{"compound": "In₄TlI₅", "space_group": "No. 12", "system": "cadmium atom occupying an indium lattice site (CdIn) (site 2 of 2), 1 of 12 replaced", "method": "HSE", "remark": "doubtful", "calculated max. energy gap near EF [eV]": 0.777}
{"compound": "Zn₇CdS₇Se", "space_group": "No. 6", "system": "neutral cadmium self-interstitial (Cdᵢ), 32-atom supercell", "method": "r²SCAN0", "remark": "doubtful", "calculated max. energy gap near EF [eV]": 1.607}